Computed values

quartz (SiO₂) (P3₂21, No. 154), silver interstitial, charge 0, spin 1/2, about C2 symmetry, nucleus: O with 2 Si at 1.61 Å, 3.38 Å from the atom with the most spin, mean of 2 alike
functional: DD-PBE0 on HSE06 geometries
remark: this charge is never the stable one
¹⁷O isotropic hyperfine coupling constant: -8.22 MHz
¹⁷O anisotropic HFCC A_aniso (A∥ = A_iso + 2A_aniso): -0.86 MHz
e²qQ/h for ¹⁷O: -5.51 MHz
local spin population from Voronoi analysis: 0.013 electrons

the reaction CH3CH(C)NC(CH3)N* → CH3C(N)N* + CH3CHC* on Co(0001)
functional: RPBE//rev-vdW-DF2
activation energy (E_a) relative to the adsorbed reactant state: 1.08 eV

the aqueous cleavage of the Si-N bond of Si(OSi(OH)3)(OH)2-NHSiH3 (a cluster model of nitride with silica on it) by HF2⁻, 3 further explicit waters, etchant at 1 mol/L, an alternative to the lowest path found, associative path
functional: PBE0-D3(BJ)/SMD//B3LYP-D4
remark: this method missed its lab check; ωB97M-V's Si-N barriers are far below those from measured etch rates
ΔG‡ at 25 °C (maximum rise in G from the reactants or any prior minimum): 43.7 kJ mol⁻¹

HCl/hydroxylated m-HfO₂(001), θ(HCl) = 7.6 nm⁻², bridging OH before adsorption 7.6 nm⁻², removal of one surface atom as H2O(g), 1.05 nm² cell
functional: rev-vdW-DF2//r2SCAN+rVV10
remark: not checked against measurements; an upper bound
energy required for removal at the least strongly held site found, any ligands being taken from the surface: 1.51 eV

pristine Cu(111), ordered monolayer of the carboxylic acid C13H26O2 (R-COOH → RCOO* + ½ H2, R = dodecyl), 5.21 molecules per nm², 2 per cell
functional: optB88-vdW on rev-vdW-DF2 geometries
remark: not checked against measurements
SAM formation energy per molecule vs the unfunctionalized surface and gas-phase precursor (negative if exothermic): -2.08 eV

elementary step SiHI₃* → SiI₃* + H* at the Ni/Si-terminated (111) surface of NiSi
functional: harmonic transition-state theory on RPBE//rev-vdW-DF2
remark: further bonds break past the saddle
log10(k_rev/s⁻¹) at 300 °C, per site at unit coverages: -0.3
log10 of the fraction of gas-phase collisions with the surface that lead to reaction at 300 °C: -8.6

gaseous AuMe(PH3), name: methyl(phosphine)gold
functional: ωB97M-V//ωB97X-D3(BJ)
cation energy change on optimisation from the neutral molecule's geometry: -0.26 eV

Ti(HBr)(NH)Br₃* on N/Ti-terminated TiN(100)
functional: rev-vdW-DF2
shortest Ti–N bond length between adsorbate and surface: 2.00 angstrom
minimum Ti(ads)-Ti(surf) bond distance: 2.84 angstrom
shortest Br–Ti bond length between adsorbate and surface: 2.65 angstrom
shortest N–Ti bond length between adsorbate and surface: 1.99 angstrom
longest Ti-Br bond length in the adsorbate: 3.02 angstrom
r(Br–H) within the adsorbate: 1.44 angstrom

NiSi2 (Fm-3m), free-standing 0.47 nm diameter [110] nanowire, 5 atoms per repeat, as Ni2Si3
functional: DFT (r2SCAN)
remark: magnetic here, unlike the bulk, perhaps spuriously
mean relative bond-length change Δd/d_0 on relaxing the ideal bulk-truncated structure: -6.1 %
largest center-to-center distance between atoms across the nanowire: 4.2 angstrom

gaseous Pt(acac)2, 10 Pa in 100 Pa of N2, acac: acetylacetonate
functional: unimolecular rate theory on ωB97M(2)//PBE0-D3(BJ)
remark: the same calculation in ωB97M-V missed its lab check on main-group rates
decadic logarithm of the maximum total rate coefficient for single-step unimolecular decomposition in s⁻¹ at 100 °C: -21.8
decadic logarithm of the maximum total rate coefficient for single-step unimolecular decomposition in s⁻¹ at 200 °C: -12.4
decadic logarithm of the maximum total rate coefficient for single-step unimolecular decomposition in s⁻¹ at 300 °C: -6.3
decadic logarithm of the maximum total rate coefficient for single-step unimolecular decomposition in s⁻¹ at 400 °C: -2.0
lower bound on the temperature at which the total one-step unimolecular decomposition rate reaches 0.01 s⁻¹: 400 °C

O(2×1)/Mo(110) with threefold-hollow adsorption at θ_O = 0.5, surface Mo atom (bonded to 2 O and 10 Mo, and to I of the adsorbate; 1.2 Å below the adsorbate-free surface's top heavy atom; one of 2 alike) beside intact adsorbed HfI4, coverage 0.89 per nm²
functional: PBEsol ΔSCF on r2SCAN+rVV10 geometries
remark: its lab check passed, but had no case like this
Mo 3d5/2 core-level binding energy relative to E_F (calibrated against one experimental peak): 228.14 eV
Mo 3d5/2 CLS relative to the substrate component: 0.24 eV

substitution equilibrium [Ge(OH)₆]²⁻ + C₄H₆O₆ ⇄ [Ge(C₄H₃O₆)(OH)₃]²⁻ + 3 H₂O in aqueous medium, ligand, in any protonation state: L-tartrate
functional: PBE0-D3(BJ)/SMD//B3LYP-D4 with 12 explicit outer waters
remark: not checked against measurements, and ωB97M-V/SMD's mean absolute error on binding constants is 1.8 log units
log10(K_eq) at T = 25 °C: 19.2

bare Ru(0001), O atom (bonded to H and Si, and to Ru of the surface) of intact adsorbed SiMe3(OH), coverage 0.99 per nm²
functional: RPBE ΔSCF on r2SCAN+rVV10 geometries
remark: not checked against measurements
core-level O 1s binding-energy shift (relative to O bonded to H and Si in gaseous SiMe3(OH), after adding the adsorbate-free surface's work function): -0.83 eV

Cu₂O(100) slab with 5.6 bridge-bonded OH per nm² (native Cu oxide model), reaction C3H9Si* + H2O → C3H10OSi + H* at a full inhibitor layer of (dimethylamino)trimethylsilane (bound by SiMe3(NMe2) + H* → SiC3H9* + C2H7N; 2.8 per nm²), 1.43 nm² cell, gas at 10 Pa
functional: transition-state theory on optB88-vdW//r2SCAN+rVV10
remark: r2SCAN+rVV10 missed its lab check on layers' densities and losses; with estimated vibrations
log10 of the site-normalised net rate (s⁻¹) at 150 °C, parallel reactions not considered: -11.6
log10 of the site-normalised net rate (s⁻¹) at 250 °C, parallel reactions not considered: -8.8
log10 of the site-normalised net rate (s⁻¹) at 350 °C, parallel reactions not considered: -6.8
log10 of the site-normalised net rate (s⁻¹) at 450 °C, parallel reactions not considered: -5.4

initially bare a-InGaZnO₄ after replacement of 3.4 O/nm² with Br (2 Br per O replaced), removal of one surface atom as InBr3(g), 1.16 nm² cell
functional: rev-vdW-DF2//r2SCAN+rVV10
remark: not checked against measurements; a rebuilt layer, which a real surface needn't reach; an upper bound; one patch of a glass that a learned potential made
energy required for removal at the least strongly held site found, any ligands being taken from the surface: 3.58 eV

gaseous OsOCl4, name: tetrachlorooxoosmium
functional: PBE0-D3(BJ)//ωB97X-D3(BJ)
remark: not checked against measurements
VIE: 10.15 eV
first adiabatic ionization energy: 10.07 eV
EA (vertical): 3.25 eV
adiabatic electron affinity: 3.78 eV
vertical detachment energy of the anion: 4.16 eV